First-principles data

We ran r2SCAN+rVV10 on the band of the symmetric N-C stretch of CH3 bonded to N (one mode per cell) at the reacting site after the step O-H* + O-Hf(C5H5)(NMe2)2* → (O)2Hf(C5H5)(NMe2)* + HNMe2 (earlier: HfCp(NMe2)3 binds at O-H and loses NMe2 as HNMe2) on amorphous SiO2 with 4.1 OH per nm² (1.5 nm² cell) (remark: such values missed their lab check in r2SCAN+rVV10; one small patch, and a learned potential made the glass; the product may have lower forms) and found that its harmonic wavenumber is 926 cm-1 and its harmonic wavenumber with D in place of H is 818 cm-1.